DFT results

Within PBEsol, a single Cu adatom at an A-type step on Cu(111) with 50% Co in the edge row, at every other site (remark: the added element's arrangement is assumed) is found to have a distance to the closest Cu atom at the foot of the step of 2.37 Å, a Bader net atomic charge at the bottom of the step of 0.00 e and an absolute Hirshfeld spin magnetic moment at the base of the step of 0.01 Bohr magnetons.